## Cs4HSeBr (space group I4mm, tetragonal)
HSE06 hybrid DFT results
calculated band-gap energy: 2.92 eV

## BaMgSiSe4 (space group P21/m)
r2SCAN+rVV10 results
Ba 5p PDOS per atom integrated over occupied states: 6.0
occupied Ba 5p band center relative to the valence band maximum: -13.28 eV
Si 3p PDOS per atom integrated over occupied states: 2.3
Se 4p PDOS per atom integrated over occupied states: 5.0
occupied Se 4p band center relative to the valence band maximum: -2.57 eV

## MgV4O10 (space group Pm, monoclinic)
r2SCAN+U results
maximum sphere-projected spin moment: 0.68 μ_B

## Sc3CNS (space group P-3m1)
HSE06 hybrid DFT results
highest C on-site moment magnitude within atom-centered spheres: 0.14 μ_B

## YRuRhB2 (space group I-4m2, tetragonal)
r2SCAN meta-GGA results
stiffness coefficient c11: 327 GPa
stiffness coefficient c12: 107 GPa
stiffness coefficient c13: 46.5 GPa
stiffness coefficient c33: 176 GPa
stiffness coefficient c44: 47.0 GPa
stiffness coefficient c66: 165 GPa

## CoPt3O8 (space group R-3m, rhombohedral)
r2SCAN with spin–orbit coupling results
m_orb(Co) for M ∥ c: 0.018 μ_B
m_orb(Pt) for M ∥ c: -0.003 μ_B
cobalt orbital moment m_orb for S ∥ a: 0.057 μ_B
platinum orbital moment m_orb for S ∥ a: 0.012 μ_B

## FeNiGe4 (space group I4/mcm, tetragonal)
r2SCAN meta-GGA results
remark: With all its spins parallel, the crystal lies 104 meV per spin above this order in r2SCAN, which is far less than in the model. So its spins don't follow the model, and none of these values can be relied on
mean Fe spin moment together with the spin it induces in its surroundings: 1.48 μ_B

## Ba4GaGe3 (space group Pmm2, orthorhombic)
r2SCAN meta-GGA results
stiffness coefficient c11: 61.9 GPa
stiffness coefficient c12: 17.4 GPa
stiffness coefficient c13: 13.0 GPa
stiffness coefficient c22: 65.8 GPa
stiffness coefficient c23: 22.4 GPa
stiffness coefficient c33: 46.0 GPa

## Li2SrNpF8 (space group C2)
r2SCAN+U results
mean atomic volume: 13.1 Å^3/atom

## Ta3Mo3N4 (space group P4mm, tetragonal)
r2SCAN meta-GGA results
Ta 5d PDOS per atom integrated over occupied states: 3.3
centroid of the occupied Ta 5d PDOS (E_F = 0): -4.18 eV
Mo 4d PDOS per atom integrated over occupied states: 4.9
centroid of the occupied Mo 4d PDOS (E_F = 0): -3.04 eV
N 2p PDOS per atom integrated over occupied states: 4.1
centroid of the occupied N 2p PDOS (E_F = 0): -6.17 eV

## Pb2CdUO6 (space group P21/c, monoclinic)
r2SCAN shifted to the HSE06 gap results
refractive index extrapolated to infinite wavelength: 2.27
high-frequency relative permittivity: 5.17
refractive index at 589 nm: 2.36
long-wavelength birefringence: 0.073
birefringence Δn at 589 nm: 0.080
V_d: 20

## Mn3Zn5 (space group Cmmm, orthorhombic)
r2SCAN meta-GGA results
g(E_F): 0.40 per eV per atom